Calculated properties

Crystal & Symmetry & Case & Method & Calculated band gap [eV] \\
\hline
ordered Sr$_{0.7}$Ca$_{0.3}$ & P$\bar{1}$ & (100) surface plane, 11.1 Å slab & r2SCAN+D3(BJ) & 0.00 \\
Cs2AgCl & Cmcm & (001) surface, 9.8 Å film & HSE06 & 0.37 \\
SrPt$_{4}$Ga$_{2}$ & P4$_{2}$/mnm & (001) surface plane, 6.0 Å slab & HSE06 & 0.00 \\
Pt$_{5}$In & - & (010)-cut slab, approximately 8 Å thick, {110} in cubic notation, with rhodium replacing the outermost platinum & HISS & 0.00 \\
Fe2TlS2 & I4/mmm & (100) surface, 3.6 Å film & r2SCAN & 0.00 \\
Hf$_{2}$Au$_{3}$ & P4/nmm & (101) surface plane, 10.2 Å slab & LDA & 0.00 \\
W$_{6}$Ag & R$\bar{3}$ & - & HSE06 & 0.00 \\
Zr$_{2}$In & C2/m & (001) surface plane, 13.8 Å slab & r2SCAN & 0.00 \\